Computed values

Compound & System & Functional & Largest O-Nb-O angle [degrees] \\
\hline
gaseous Nb(NtBu)(OH)3⁻ & doublet, anion of: (tert-butylimido)trihydroxoniobium & ωB97X-D3(BJ) & 119 \\